First-principles data

Q: What does LDA give for W2Mo2SeSTe6 (space group Pm, No. 6) (remark: doubtful: it includes the strain energy of another functional's geometry)?
A: The formation energy referenced to the Pm phases of WMoSeTe3 and WMoSTe3 is -2.629 meV/atom.